First-principles data

Q: What does r2SCAN+rVV10 give for Rb2PbSeS2 (P-1, triclinic)?
A: The mean Bader charge (Rb) is 0.82 e, the mean Bader charge (Pb) is 1.10 e, the mean Bader charge (Se) is -0.89 e and the mean Bader charge (S) is -0.93 e.

Task: estimate the r2SCAN+rVV10 result for BaCeCuTeS2 (Cmcm, orthorhombic).
Answer: mean Bader charge (Ba) 1.46 e, mean Bader charge (Ce) 1.80 e, mean Bader charge (Cu) 0.28 e, mean Bader charge (Te) -1.04 e and mean Bader charge (S) -1.25 e

Q: What does r2SCAN give for Ca2AuZn4Ga3 (P-4m2, tetragonal)?
A: The states at the Fermi level per eV per atom of its element (Ca 3d) is 0.45, the states at the Fermi level per eV per atom of its element (Au 5d) is 0.11, the states at the Fermi level per eV per atom of its element (Zn 3d) is 0.014, the states at the Fermi level per eV per atom of its element (Ga 4s) is 0.037 and the states at the Fermi level per eV per atom of its element (Ga 4p) is 0.61.

Q: What does r2SCAN give for RaMnPoO6 (P312, trigonal)?
A: The magnetic moment is 0.0 μB per atom.